When the band of the O-H stretch of hydrogen-bonded OH2 bonded to Al (the 3rd highest in wavenumber of 6 such; one mode per cell) on (0001) surface of AlN with three quarters of the outermost aluminum atoms bonded to OH and the remainder to H2O (supercell cross-section 1.0 nm²) is calculated with rev-vdW-DF2 (remark: the slab has an unscreened polarization field), the d_avg of the bonds involved in the stretching mode is 1.023 angstrom.
We ran r2SCAN+rVV10 on the band of the symmetric C-H stretch of CH3 bonded to Si (3 modes per cell) at the reacting site after the step N-H* + SiMe3Cl → N-SiMe3* + HCl on NH2/NH-terminated β-Si3N4(0001) (6.0 NH2 nm⁻², 6.0 NH nm⁻²) (supercell cross-section 1.5 nm²) (remark: the product may have lower forms) and found that its d_avg of the bonds involved in the stretching mode is 1.095 angstrom and its Cartesian interatomic force constant along the bond is 29.9 eV/Å².
We ran rev-vdW-DF2 on the band of the Si-H stretch of SiH bonded to Ge and two Si (one mode per cell) at the reacting site after the step SiH2Cl2(g) → SiHCl2* + H* (at the two atoms of one dimer (bare Si and bare Ge)) on bare Si(001) slab with the (2×1) reconstruction (supercell cross-section 2.4 nm²) (remark: the product may have lower forms) and found that its d_avg of the bonds involved in the stretching mode is 1.505 angstrom.
We ran r2SCAN+rVV10 on the band of the Ge-H stretch of GeH bonded to three Ge (3 modes per cell) at the reacting site before the step Ge-H* + MoO2Cl2 → Ge-MoO2Cl* + HCl on H/Ge(100)-(2×1) at 1 ML coverage (one H on each dimerized Ge) (supercell cross-section 1.3 nm²) and found that its d_avg of the bonds involved in the stretching mode is 1.541 angstrom and its Cartesian interatomic force constant along the bond is 15.0 eV/Å².
We ran rev-vdW-DF2 on the band of the Si-O stretch of OH bonded to Si (mixed with the motion of the slab's own bonds; the lower in wavenumber of 2 such; one mode per cell) at the reacting site before the step O-H* + SiMe3Cl → O-SiMe2Cl* + CH4 on amorphous SiO2 with 4.1 OH/nm² (supercell cross-section 1.5 nm²) (remark: one small patch, and a learned potential made the glass) and found that its d_avg of the bonds involved in the stretching mode is 1.649 angstrom.
We ran r2SCAN+rVV10 on the band of the O-H stretch of weakly hydrogen-bonded OH bonded to two Al (one mode per cell) at the reacting site after the step O-H* + HfI4 → O-HfI3* + HI on hydroxylated α-Al2O3(0001), with 15.3 bridging OH per nm² (1.4 nm² cell) (remark: the product may have lower forms) and found that its d_avg of the bonds involved in the stretching mode is 0.962 angstrom, its Cartesian interatomic force constant along the bond is 48.2 eV/Å² and its hydrogen-to-iodine distance in the hydrogen bond is 2.73 angstrom.
We ran rev-vdW-DF2 on the band of the Hf-O stretch of OH bonded to Hf (mixed with the torsion of OH bonded to Hf; one mode per cell) at the reacting site before the step OH* + CF3COOH → O2CCF3* + H2O on hydroxylated monoclinic HfO2(-111), with 2.3 terminal OH and 2.3 bridging OH per nm² (1.3 nm² cell) and found that its d_avg of the bonds involved in the stretching mode is 2.050 angstrom.
We ran r2SCAN+rVV10 on the band of the symmetric Si-C stretch of CH3 bonded to Si (one mode per cell) at the reacting site after the step Si-H* + SiMe3(NMe2) → Si-SiMe3* + HNMe2 on 4H-SiC(0001):H (1 H per top Si) (supercell cross-section 1.0 nm²) (remark: the product may have lower forms) and found that its d_avg of the bonds involved in the stretching mode is 1.882 angstrom, its Cartesian interatomic force constant along the bond is 13.3 eV/Å² and its fraction of the band's vibrational character from the assigned motion is 79 %.